Calculations on S substituting for Al at the Σ5 (210)[001] symmetric tilt grain boundary in L12 Al₃Sc (number of solute atoms per unit GB area = 2.68 nm⁻²) with r2SCAN + Landauer transport (remark: this method missed its lab check on pure metals' clean boundaries; the solute changed the boundary's structure; may not be converged) yield an excess specific resistance relative to the clean boundary of 0.52 fΩ m², an areal resistance of 2.06 fΩ m², an average reflection probability R of 54.3 % and a Landauer conductance per unit cross-sectional area of 0.2635 ×10¹⁵ S/m².
Calculations on Ni at the Σ3 (111)[11̄0] symmetric tilt grain boundary in bcc Mo (taking the place of molybdenum atoms, 2.91 solute atoms per square nanometre) with r2SCAN + Landauer transport (remark: this method missed its lab check on pure metals' clean boundaries) yield an excess specific resistance relative to the clean boundary of 0.022 fΩ m², an areal resistance of 0.806 fΩ m², an average reflection probability R of 49.4 % and a Landauer conductance per unit cross-sectional area of 0.6127 ×10¹⁵ S/m².
With r2SCAN + Landauer transport, we obtain for interstitial C solute at the asymmetric 53° boundary with planes (12 -10 -2 3) and (-4 -6 10 13) in hcp Ru (rank 90 among 123 sites, lowest MLIP energy first, solute density 0.77 nm⁻²) (remark: this method missed its lab check on pure metals' clean boundaries) an excess specific resistance relative to the clean boundary of 0.022 fΩ m², an areal resistance of 0.808 fΩ m², a R̄ (incident from the (12 -10 -2 3) grain) of 52.6 %, a R̄ (incident from the (-4 -6 10 13) grain) of 59.7 % and a Landauer conductance per unit cross-sectional area of 0.6948 ×10¹⁵ S/m².
With LAK + Landauer transport, we obtain for the Σ5 (210)[001] symmetric tilt GB in CsCl-type RuAl with S on Ru sites (number of solute atoms per unit GB area = 0.84 nm⁻²) (remark: the same calculation in r2SCAN missed its lab check on pure metals' clean boundaries; may not be converged) an excess specific resistance relative to the clean boundary of 0.2 fΩ m², an areal resistance of 2.15 fΩ m², an average reflection probability R of 74.1 % and a Landauer conductance per unit cross-sectional area of 0.3444 ×10¹⁵ S/m².
Calculations on Ru at the coherent twin boundary of a Σ3 (111)[11̄0] symmetric tilt bicrystal of fcc Cu (taking the place of copper atoms, 6.02 solute atoms per square nanometre) with PBEsol + Landauer transport (remark: the same calculation in r2SCAN missed its lab check on pure metals' clean boundaries; the solute hardly binds there; the solute's site lies off the boundary plane; may not be converged) yield an excess specific resistance relative to the clean boundary of 0.695 fΩ m², an areal resistance of 0.721 fΩ m², an average reflection probability R of 44.6 % and a Landauer conductance per unit cross-sectional area of 0.6177 ×10¹⁵ S/m².
Calculations on the Σ5 (210)[001] symmetric tilt GB in CsCl-type NiAl with Al on Ni sites (number of solute atoms per unit GB area = 5.45 nm⁻²) with PBEsol + Landauer transport (remark: the same calculation in r2SCAN missed its lab check on pure metals' clean boundaries; the solute changed the boundary's structure; may not be converged) yield an excess specific resistance relative to the clean boundary of 0.241 fΩ m², an areal resistance of 1.02 fΩ m², an average reflection probability R of 51.1 % and a Landauer conductance per unit cross-sectional area of 0.4995 ×10¹⁵ S/m².
With r2SCAN + Landauer transport, we obtain for Si at the (221)[11̄0] Σ9 STGB of fcc Ir (interstitial solute, areal density 1.13 nm⁻²) (remark: this method missed its lab check on pure metals' clean boundaries; may not be converged) an excess specific resistance relative to the clean boundary of 0.037 fΩ m², an areal resistance of 0.671 fΩ m², an average reflection probability R of 56.8 % and a Landauer conductance per unit cross-sectional area of 0.8463 ×10¹⁵ S/m².
Calculations on O at the Σ11 (113)[1-10] symmetric tilt grain boundary in fcc Rh (interstitial, 8.35 solute atoms per nm²) with r2SCAN + Landauer transport (remark: this method missed its lab check on pure metals' clean boundaries) yield an excess specific resistance relative to the clean boundary of 0.288 fΩ m², an areal resistance of 0.482 fΩ m², an average reflection probability R of 53.1 % and a Landauer conductance per unit cross-sectional area of 1.102 ×10¹⁵ S/m².
Calculations on Cu at the Σ5 [001] symmetric tilt grain boundary with (310) boundary plane in fcc Al (interstitial solute, areal density 3.96 nm⁻²) with LAK + Landauer transport (remark: the same calculation in r2SCAN missed its lab check on pure metals' clean boundaries; may not be converged) yield an excess specific resistance relative to the clean boundary of 0.086 fΩ m², an areal resistance of 0.436 fΩ m², an average reflection probability R of 38.1 % and a Landauer conductance per unit cross-sectional area of 0.8733 ×10¹⁵ S/m².
With PBEsol + Landauer transport, we obtain for Rh substituting for Al at the asymmetric 52.2° grain boundary (3 -4 0)/(2 -11 10) (Σ75) in CsCl-type RhAl (lowest arrangement found, 3.01 antisite atoms per nm²) (remark: the same calculation in r2SCAN missed its lab check on pure metals' clean boundaries; includes any change in the boundary's own structure) an excess specific resistance relative to the clean boundary of -0.32 fΩ m².
Calculations on an interstitial nitrogen impurity at the (101) twin interface in C54 TiSi₂ (1.24 solute atoms per nm², with a the shortest axis and c the longest) with r2SCAN + Landauer transport (remark: this method missed its lab check on pure metals' clean boundaries; may not be converged) yield an excess specific resistance relative to the clean boundary of 0.215 fΩ m², an areal resistance of 1.20 fΩ m², an average reflection probability R of 43.5 % and a Landauer conductance per unit cross-sectional area of 0.3636 ×10¹⁵ S/m².
With PBEsol + Landauer transport, we obtain for Co substituting for Cu at the (211) twin boundary in θ-CuAl2 (2.71 solute atoms per nm²) (remark: the same calculation in r2SCAN missed its lab check on pure metals' clean boundaries; may include another fault beside the boundary; may not be converged) an excess specific resistance relative to the clean boundary of 0.107 fΩ m², an areal resistance of 0.973 fΩ m², an average reflection probability R of 49.0 % and a Landauer conductance per unit cross-sectional area of 0.5035 ×10¹⁵ S/m².